propene adsorbed on α-cristobalite SiO2(101) with 4.9 single silanols per nm², molecular adsorption, coverage 0.61 nm⁻²; RPBE-D3//r2SCAN+rVV10 (remark: the same calculation in r2SCAN+rVV10 missed its lab check); adsorption energy, negative when adsorption is favourable: -0.44 eV
adsorbed H atom on the bare (111) surface of gold, surface coverage 0.86 /nm²; RPBE (remark: the same calculation in r2SCAN+rVV10 missed its lab check; the real surface's reconstruction is left out); adsorption energy, negative when adsorption is favourable: -2.03 eV; ΔE_ads relative to ½ H2(g): 0.26 eV
cyclic adsorbate cyclo[CH2CH2CH2CH2CH2] on a Ni(111) slab; rev-vdW-DF2 (remark: this method missed its lab check); surface binding energy of the adsorbate, E_b (negative if bound): -0.52 eV; ΔE_form (ref. CH4(g) and H2(g)): 2.94 eV
Cu(hfac)(vtms) adsorbed on Al-terminated θ-CuAl2(001) precovered with 15.9 Al per nm², 1.83 nm² cell, hfac: hexafluoroacetylacetonate, vtms: vinyltrimethylsilane, SiC5H12; r2SCAN+rVV10//rev-vdW-DF2 (remark: the same calculation in rev-vdW-DF2 missed its lab check on clean surfaces; the surface itself rearranges; a bond is so stretched that an adsorbate may be little more than its pieces; an adsorbed state may be short-lived; it may split as it lands); surface binding energy of the adsorbate, E_b (negative if bound): -3.13 eV; ΔΔE_ads vs. clean surface (positive = weaker binding): 0.42 eV
GaMe3 adsorbed on Si(100)-(2×1), with one Cl on each dimer atom, molecular adsorption, coverage 0.85 nm⁻²; ωB97M-V//r2SCAN+rVV10 (remark: not checked against measurements; at best metastable, as a reacted form is lower in r2SCAN+rVV10); adsorption energy, negative when adsorption is favourable: -0.40 eV
CO adsorbed on bare bixbyite-structured Y2O3(111), molecular adsorption, coverage 0.52 nm⁻²; HSE06-D3//r2SCAN+rVV10; adsorption energy, negative when adsorption is favourable: -0.46 eV
cyclo[CH(SiCl3)CHCHCHCH]* on Co/Si-terminated CoSi(100); r2SCAN+rVV10//rev-vdW-DF2 (remark: the same calculation in rev-vdW-DF2 missed its lab check; the slab's lower magnetic state isn't used); surface binding energy of the adsorbate, E_b (negative if bound): -1.77 eV; formation energy with HCl(g), SiH4(g), CH4(g) and H2(g) as reference species: 2.31 eV
SiH3(NMe2) adsorbed on Si0.5Ge0.5(100)-(2×1), with one Cl on each dimer atom, molecular adsorption, coverage 0.82 nm⁻²; ωB97M-V//r2SCAN+rVV10 (remark: not checked against measurements; one random arrangement of the alloy); adsorption energy, negative when adsorption is favourable: -0.34 eV
CH3CHCH2 adspecies on the Al termination of RuAl(100); r2SCAN+rVV10//rev-vdW-DF2 (remark: the same calculation in rev-vdW-DF2 missed its lab check); surface binding energy of the adsorbate, E_b (negative if bound): -0.72 eV; ΔE_form (ref. CH4(g) and H2(g)): 2.45 eV
HCl on unpassivated, bare Cu(111), molecular adsorption, coverage 1.14 nm⁻²; vdW-DF2 (remark: the same calculation in r2SCAN+rVV10 missed its lab check); adsorption energy, negative when adsorption is favourable: -0.16 eV
CF4 on the bare (110) surface of rutile SnO2, molecular adsorption, coverage 0.78 nm⁻²; RPBE-D3//r2SCAN+rVV10 (remark: not checked against measurements; depends on the slab's thickness); adsorption energy, negative when adsorption is favourable: -0.14 eV
NiCp2 adsorbed on Ir(111), with a quarter layer of O in fcc hollows (2×2), molecular adsorption, coverage 0.98 nm⁻²; vdW-DF2 (remark: not checked against measurements; partly dissociated, with a bond stretched by over 18%); adsorption energy, negative when adsorption is favourable: -0.93 eV